| Crystal | Functional | Calculated energy band gap [eV] | lab value |
|---|---|---|---|
| chalcopyrite ZnGeAs₂ | PBEsol+D3 | 0.32 | band gap 1.15 eV (chalcopyrite, at Γ) |